Computed values

PtFe7 in Im-3m; GGA-PBEsol; electron-phonon mass enhancement parameter λ of minority-spin carriers: 0.34; transport e-ph coupling strength of minority-spin electrons: 0.37
CsCl-type CdGd; GGA-PBEsol; electron-phonon mass enhancement parameter λ of minority-spin carriers: 0.28; transport e-ph coupling strength of minority-spin electrons: 0.36